First-principles data

formula  system  theory  remark  result
gas-phase reaction Hf(CH3O)3Cp + Si(OH)(NH2)3 → Hf(OSi(NH2)3)(CH3O)3 + CpH  second reactant: a molecular model of a silanol on nitride; surface modeled: silicon nitride  transition-state theory with Eckart tunneling on r2SCAN-D4//ωB97X-D3(BJ)  not checked against measurements; another of the model's groups binds in the highest saddle, which may lie too low  log10 of the rate constant in cm³ molecule⁻¹ s⁻¹ (100 °C, high-pressure limit) -16.9; log10 of the rate constant in cm³ molecule⁻¹ s⁻¹ (200 °C, high-pressure limit) -16.9; log10 of the rate constant in cm³ molecule⁻¹ s⁻¹ (300 °C, high-pressure limit) -17.0; log10 of the rate constant in cm³ molecule⁻¹ s⁻¹ (400 °C, high-pressure limit) -16.9
TiO$_2$ (rutile)  (100) film strained 50% of the way to the lattice of MoO2, space group Pnnm, the ideal rutile cell's axes, single domain at 0 K and fixed strain  LDA  the same calculation in r2SCAN+rVV10 missed its lab check; undoped rutile TiO2 comes out much too soft  mean static permittivity 181; static permittivity normal to the film 132; static permittivity along a 132; static permittivity along b 198; static permittivity along c 212
Si$_2$H$_6$ on (CH$_3$)$_3$CN-precovered Mo(110) (2.9 (CH$_3$)$_3$CN/nm²)  surface cell area 1.75 nm²  rev-vdW-DF2  it may split as it lands  longest Si-H bond length within the adsorbate 1.50 Å; Si-Si bond length within the adsorbate 2.35 Å
hydroxylated α-cristobalite SiO$_2$(101) surface with a single-silanol density of 4.9 OH/nm²  etch step (*O)3Si(OH) + H2O(g) + H2O(g) → (*O)2Si(OH)2 + *OH + H2O(g) (H2O breaking the Si-O back bond, with a second H2O as the proton's relay), 1.63 nm² surface cell  ωB97M-V//r2SCAN+rVV10 with a CCSD(T) cluster correction  not checked against measurements  co-adsorption energy of both molecules before reaction (negative if bound) -1.35 eV; reaction energy (from the separated reactants to the separated products) 0.40 eV; reaction energy (from the separated reactants to the adsorbed products, before desorption) 0.07 eV
gas-phase dissociative ionization e⁻ + As(NMe2)2 → As(NMe2)⁺ + NMe2 + 2 e⁻  -  CCSD(T)//ωB97X-D3(BJ)  not checked against measurements  thermochemical threshold energy at 0 K 9.17 eV
non-crystalline HfSiO$_4$  reaction Hf-O + NH3 → Hf-NH2 + H-O of one molecule with one Hf-O bond, attack on the Hf of one HfO6 unit, at a 1.97 Å bond selected for a low-lying TS and product, leaving O shared by 2 Hf at an angle of 107°  r2SCAN on r2SCAN+rVV10 geometries  barely checked against measurements; a learned potential made the glass; other bonds change too; probably about 0.2 eV too low, to judge by coupled cluster on molecules; the search is unsure in glasses with a metal; the attacked bond doesn't fully break  transition-state energy (relative to the free gas and the empty glass) 0.30 eV
Al$_3$Sc(111)/SiO$_2$(0001) coincidence interface (α-quartz, O-terminated), Mn on Al site  substituting at the Al site of greatest compression, areal density one solute per 0.87 nm², 3:4 cell matching, rotation angle 30°, SiO$_2$ in-plane strains of 1.7% and 1.7%  r2SCAN  not checked against measurements; an idealized interface, with no sites tried inside the SiO2; the partner has distorted; a lower structure may exist  segregation energy from a substitutional site in bulk Al3Sc (negative if bound) -0.02 eV
clean p(2×2) Si(100) with tilted (buckled) surface dimers and adsorbed MoO$_2$Cl$_2$  molecular adsorption, coverage 0.85 nm⁻²  r2SCAN+rVV10  at best metastable, as a reacted form is lower in r2SCAN+rVV10; some Bader basins are ill defined  net Bader charge on the adsorbate -1.83 e
reaction of H$_3$O⁺(aq) with the InN model cluster In(OH)$_2$(H$_2$O)-NHIn(OH)$_2$(H$_2$O) that hydrolyzes the In–N bond  hydrolysis reaction, 3 additional explicit waters, etchant concentration 1 mol/L  PBE0-D3(BJ)/SMD//B3LYP-D4  this method missed its lab check; includes the metal's uptake of water; the metal may hold too few waters; forms with a further bridge, which can be much lower, were left out  Gibbs energy of the reactant complex relative to the separated reactants (25 °C) -68.6 kJ/mol; Gibbs energy of the transition state relative to the separated reactants (In-N breaks and 2 H transfers, 25 °C) 3.3 kJ/mol; Gibbs energy of the product complex relative to the separated reactants (25 °C) -67.9 kJ/mol
anatase TiO2 with 1 La for Ti and 1 interstitial Li in 8 formula units  lowest arrangement found, stress-free  PBEsol  the same calculation in r2SCAN+rVV10 missed its lab check; the rutile cell is partly reconstructed; these methods wrongly put other TiO2 phases below rutile  energy relative to the rutile phase -51.8 meV per formula unit
SiO2 on Si(001)  Si dangling bond (backed by three Si, a centre of the Pb family) near the interface, 0.9 Å into the Si from interface 1, total charge +1, reaction: Si-H + H on an anion → bare Si + H2  r2SCAN + transition-state theory with a kT/h prefactor  one path at one site in one model; the H2 is bound to the site; may include a change elsewhere in the stack; the reactants have a lower arrangement; the same calculation in HSE06 missed its lab check  log10 of the zero-point-corrected forward rate per second (at 125 °C) 4.8; log10 of the zero-point-corrected forward rate per second (at 400 °C) 8.4
gaseous InHF  name: fluorohydridoindium  ωB97M-V without VV10//ωB97X-D3(BJ)  -  dipole moment 3.04 D